DFT results

Crystal & Symmetry & Functional & Remark & Result \\
\hline
Sc4HfN4 & I4/m & r2SCAN & - & average Bader volume of Sc 9.7 Å3; average Bader volume of Hf 20.1 Å3; average Bader volume of N 14.1 Å3 \\
EuNi5As3 & Cmcm & r2SCAN & - & relative change in magnetic moment per unit volumetric strain, (dM/M)/(dV/V) 0.00; hydrostatic bulk modulus 137 GPa \\
orthorhombic SrCa3GeSi3 & Pmm2 & r2SCAN & - & 44 component of the elastic stiffness tensor in Voigt notation 33.5 GPa; 55 component of the elastic stiffness tensor in Voigt notation 35.1 GPa; 66 component of the elastic stiffness tensor in Voigt notation 51.5 GPa \\
orthorhombic V6AuAl5 & Immm & r2SCAN & - & density of states at the Fermi energy 0.26 per eV per atom \\
monoclinic La2RhIr & P2_1/m & r2SCAN & - & imaginary part of the interband dielectric function at 0.5 eV 40; imaginary part of the interband dielectric function at 0.75 eV 41; imaginary part of the interband dielectric function at 1 eV 39; imaginary part of the interband dielectric function at 1.25 eV 38; imaginary part of the interband dielectric function at 1.5 eV 38; imaginary part of the interband dielectric function at 2 eV 27 \\
orthorhombic Ta2Mn & Cmcm & r2SCAN & - & plasma frequency 4.87 eV; √⟨v_F²⟩ 5.79 ×10⁵ m/s; resistivity–mean free path product (ρλ) 12.6 ×10⁻¹⁶ Ω m²; lowest free-carrier plasma energy 3.53 eV; largest intraband plasma frequency 5.53 eV; resistivity–mean free path product along the best axis 9.87 ×10⁻¹⁶ Ω m² \\
trigonal AgNbWO6 & P-31c & r2SCAN & - & average volume per atom 13.2 Å3/atom \\
orthorhombic InVBr3 & Pnma & r2SCAN+U+rVV10 & - & effective mass of electrons 0.53 m_e \\
orthorhombic Sc2TiPt3 & Immm & r2SCAN & - & real permittivity ε′ at 633 nm 4.4; Im(ε) at 633 nm 19 \\
Tl3Dy2SbTe6 & C2/m & HSE06 & 4f levels left out & calculated smallest valence-to-conduction band separation at the same k-point 1.26 eV \\
tetragonal BaSr2SiO & P4/mmm & r2SCAN+rVV10 & - & average volume per atom 27.1 Å3/atom \\
hexagonal Hf6GaP2 & P-62m & r2SCAN & - & ΔH_f -0.83 eV/atom \\
cubic Hf2Ir6B & Fm-3m & r2SCAN & - & bare conduction-electron plasma energy E_p 4.37 eV; opaque-surface solar absorptance α_sol 49 %; T_vis of a 10 nm film 22 %; mean ε2 over 800–2500 nm (interband only, no Drude term) 20 \\
K3ZnFe2F9 & C2 & r2SCAN+U & - & zz component of the Zn electric-field-gradient tensor in its principal axis system -0.72 ×10²¹ V/m²; asymmetry parameter η of the Zn EFG tensor 0.17; unsigned quadrupole coupling constant (QCC) of Zn 2.13 MHz; maximum zinc nuclear quadrupole resonance (NQR) frequency 0.634 MHz; zz component of the Fe electric-field-gradient tensor in its principal axis system 18.4 ×10²¹ V/m²; asymmetry parameter η of the Fe EFG tensor 0.04 \\
tetragonal CsAuBr2Cl & I4/mmm & r2SCAN+rVV10 & - & effective mass of electrons 0.17 m_e \\
monoclinic Sc6Se2S & P2_1/c & r2SCAN & - & 44 component of the elastic stiffness tensor in Voigt notation 55.7 GPa; 55 component of the elastic stiffness tensor in Voigt notation 33.3 GPa; 66 component of the elastic stiffness tensor in Voigt notation 54.4 GPa; 15 component of the elastic stiffness tensor in Voigt notation 0.1 GPa; 25 component of the elastic stiffness tensor in Voigt notation 4.6 GPa; 35 component of the elastic stiffness tensor in Voigt notation -28.1 GPa \\
tetragonal YPt2Ag & P4/mmm & r2SCAN & - & NN Pt–Ag separation 2.91 Å; NN Y–Pt separation 2.91 Å \\
AgMnPaS4 & Imma & r2SCAN shifted to the HSE06 gap & - & refractive index at 589 nm for light polarized along a 3.12; RI at 589 nm (along b) 3.26; refractive index n in the crystallographic c direction at λ = 589 nm 3.46 \\
Y2NiPt & Pmn21 & r2SCAN & - & DOS at E_F with SOC 0.64 per eV per atom; cohesion energy calculated with SO coupling 5.33 eV/atom \\
NdOs4Sb12 & Im-3 & r2SCAN & - & Sb 5p PDOS per atom integrated over occupied states 3.2; DOS-weighted average of E − E_F over occupied Sb 5p states -2.87 eV \\
cubic Rb4NaCr3Br12 & Im-3m & r2SCAN+U+rVV10 & - & NN Cr–Br separation 2.49 Å; NN Na–Br separation 2.80 Å; NN Rb–Br separation 3.74 Å \\
MnCr2SnO6 & R3 & HSE06 & - & calculated bandgap 3.34 eV \\
Heusler LuPd2In & - & r2SCAN & - & real permittivity ε′ at 633 nm -9.3; Im(ε) at 633 nm 5.7 \\
orthorhombic RbOH·H2O & Cmc2_1 & r2SCAN shifted to the HSE06 gap & - & refractive index at 589 nm for light polarized along a 1.55; RI at 589 nm (along b) 1.52; refractive index n in the crystallographic c direction at λ = 589 nm 1.51 \\
LaMgIn & Imma & r2SCAN & - & real permittivity ε′ at 633 nm -9.9; Im(ε) at 633 nm 23 \\
orthorhombic CaNi2O(PO4)2 & Pnma & r2SCAN+U & - & Ca 3d partial density of states at the Fermi level per eV per Ca atom 0.013; Ni 3d partial density of states at the Fermi level per eV per Ni atom 0.19; P 3p partial density of states at the Fermi level per eV per P atom 0.003; O 2p partial density of states at the Fermi level per eV per O atom 0.13 \\
monoclinic As2TeSe2 & C2/m & r2SCAN+rVV10 & - & valence-band separation E_v1 − E_v2 0.33 eV \\
Fr2US4 & I4/mmm & r2SCAN+rVV10 & - & effective mass of electrons 2.40 m_e \\
tetragonal Nb4Rh5As5 & I-4 & r2SCAN & - & bulk/shear modulus ratio 2.98; speed of longitudinal sound waves 5.37 km/s; v_t 2.59 km/s; average elastic wave velocity v_m 2.91 km/s; θ_D 328 K; lower limit of lattice thermal conductivity 0.84 W m-1 K-1 \\
tetragonal Sr8ZnBi5 & I-4 & r2SCAN+rVV10 & - & density of states at the Fermi energy 0.14 per eV per atom \\
orthorhombic Mg2H3F & Cmcm & r2SCAN & - & electron effective mass along c 0.46 m_e; conduction-band effective mass along b 0.55 m_e; electron effective mass along [100] 0.63 m_e \\
Gd2S3-type scandium oxide & - & r2SCAN & - & average partial charge on scandium by Bader partitioning 2.06 e; average partial charge on oxygen by Bader partitioning -1.37 e \\